## α-quartz SiO2 (P3121), no spin
DFT (r2SCAN) results
formation energy from the elements: -3.02 eV atom⁻¹
measured: SiO2 (low quartz, P3121): formation enthalpy = -3.1468 eV/atom (298.15 K, fluorine combustion calorimetry)

## Rh5Pt (No. 65)
DFT (r2SCAN) results
formation energy from the elements: -0.02 eV atom⁻¹

## HoH2I (No. 166)
r2SCAN+rVV10 results
formation energy from the elements: -1.06 eV atom⁻¹

## MgAl2O4 spinel
DFT (r2SCAN) results
formation energy from the elements: -3.25 eV atom⁻¹
measured: formation enthalpy = -2303.6 kJ/mol (spinel, 298 K)

## CaRhSn2 (No. 63)
DFT (r2SCAN) results
formation energy from the elements: -0.70 eV atom⁻¹

## C6H10O2N2·H2O (No. 2)
r2SCAN+rVV10 results
formation energy from the elements: -0.45 eV atom⁻¹

## Cu2MoO4 (No. 141)
hybrid DFT (HSE06) results
formation energy from the elements: -1.29 eV atom⁻¹

## SbAsTeSe2 (R3m)
rev-vdW-DF2 results
formation energy from the elements: -0.17 eV atom⁻¹